Calculated properties

## Sc₃NiGa₃Ge₂ (P-62m, #189)
r²SCAN results
ΔE_f: -0.74 eV atom⁻¹

## LaRuNiGa₂ (P4/nmm, #129)
r²SCAN results
ΔE_f: -0.53 eV atom⁻¹

## Mg₄Zn₃CdTe₈ (C2, #5)
GGA-PBEsol results
ΔE_f: -0.59 eV atom⁻¹

## Lu5ScHf2N8 (Immm)
PET-OMat-S (machine-learned potential) results
ΔE_f: -1.94 eV atom⁻¹

## Cu₂Al₂S₃Te (C2, #5)
PET-MAD-S 1.6 (machine-learned potential) results
ΔE_f: -0.81 eV atom⁻¹

## Ag2PdSn (P-6m2)
PET-OMAD-S (machine-learned potential) results
ΔE_f: 0.10 eV atom⁻¹

## In4Al4Se3S5 (Pm)
LAK results
remark: doubtful: it includes the strain energy of another functional's geometry
ΔE_f: -0.87 eV atom⁻¹

## HfTiNi2 (R-3m)
GGA-PBEsol results
ΔE_f: -0.40 eV atom⁻¹

## Sc3Sb2S (P-3m1)
SevenNet-l3i5 (machine-learned potential) results
ΔE_f: -1.25 eV atom⁻¹

## Hf₄C₂SbAs (P-6m2, #187)
HSE results
remark: doubtful: it includes the strain energy of another functional's geometry
ΔE_f: -0.98 eV atom⁻¹

## HfTiS₂Se₂ (Pm, #6), two-dimensional structure, 1 ML
PET-OMat-S (machine-learned potential) results
remark: doubtful: it includes the strain energy of another functional's geometry
ΔE_f: -1.32 eV atom⁻¹

## TiMoSe₄ (C2/m, #12)
rev-vdW-DF2 results
remark: doubtful: it includes the strain energy of another functional's geometry
ΔE_f: -0.77 eV atom⁻¹

## CoPd₄Ni₄ (I4/mmm, #139)
PET-OMat-S (machine-learned potential) results
ΔE_f: 0.04 eV atom⁻¹

## Al₂C (P6₃/mmc, #194)
OFR2 results
remark: doubtful: it includes the strain energy of another functional's geometry
ΔE_f: -0.09 eV atom⁻¹

## Sr₂AlGaP₄O₁₆ (C2/m, #12)
r²SCAN results
ΔE_f: -2.64 eV atom⁻¹

## CaSnS₂ (P4/nmm, #129)
MACE-MPA-0 (machine-learned potential) results
ΔE_f: -1.27 eV atom⁻¹

## Ba₃SrAu₂O (Immm, #71)
r²SCAN results
ΔE_f: -1.26 eV atom⁻¹

## VCr₃ (Cmcm, #63)
optPBE-vdW results
remark: doubtful: it includes the strain energy of another functional's geometry
ΔE_f: -0.05 eV atom⁻¹

## La₂YScO₆ (P-6m2, #187)
GGA-PBEsol results
ΔE_f: -3.28 eV atom⁻¹

## InNiO3 (R3c)
GGA-PBEsol results
ΔE_f: -1.17 eV atom⁻¹

## TiNiSi-type YPdAl
MS1 results
remark: doubtful: it includes the strain energy of another functional's geometry
ΔE_f: -0.97 eV atom⁻¹

## Sc₂As (P-62m, #189)
MS-PBEl results
ΔE_f: -0.98 eV atom⁻¹

## LaOH (F-43m, #216)
GGA-PBEsol results
ΔE_f: -2.24 eV atom⁻¹

## Pu₄As₃P (Pm-3m, #221)
SevenNet-0 (machine-learned potential) results
ΔE_f: -1.17 eV atom⁻¹

## MgZnO₂ (Pmmn, #59)
RPA@r²SCAN results
remark: doubtful: it includes the strain energy of another functional's geometry
ΔE_f: -2.35 eV atom⁻¹

## RbLiZnO₂ (C2/m, #12)
HSE results
ΔE_f: -1.54 eV atom⁻¹

## Ba₂Pd₂SeS₃ (Pm, #6)
r²SCAN results
ΔE_f: -1.43 eV atom⁻¹

## PdAuCuSn4 (P2/m)
r²SCAN+D3(BJ)-ATM results
remark: doubtful: it includes the strain energy of another functional's geometry
ΔE_f: -0.17 eV atom⁻¹

## Cd₄ZnSTe₄ (R3m, #160)
vdW-DF2 results
remark: doubtful: it includes the strain energy of another functional's geometry
ΔE_f: -0.45 eV atom⁻¹

## CoPdSi₄ (R-3m, #166)
MACE-MPA-0 (machine-learned potential) results
ΔE_f: -0.34 eV atom⁻¹

## Cu2GeO3 (Cc)
WC results
remark: doubtful: it includes the strain energy of another functional's geometry
ΔE_f: -0.84 eV atom⁻¹

## NaLiCaBr4 (Cm)
PBEsol+D3(BJ) results
ΔE_f: -2.22 eV atom⁻¹